- monoclinic HfO2 (P21/c), Sc on Hf's site next to Si on Hf's site, charge 0, spin 1/2, about C1 symmetry, nucleus: Si with 5 O at 1.67 to 1.84 Å, part of the defect, 1.73 Å from the atom with the most spin: DD-PBE0 on HSE06 geometries (remark: a lower, rearranged state exists; the isotropic part lacks core polarization) isotropic ²⁹Si hyperfine coupling a 20.2 MHz, axial ²⁹Si hyperfine coupling b (A∥ = a + 2b) -0.48 MHz
- regular Si-Si bond with 2 added Cl atoms near the nitrided SiO2/Si(001) interface, 1.2 angstroms inside the silicon from interface 1: HISS (remark: one site in one model; the passivant doesn't stay bonded at the defect; the defect moves or rebonds away from this site; the same calculation in HSE06 missed its lab check) transition level above valence band of Si (0/-2) 1.40 eV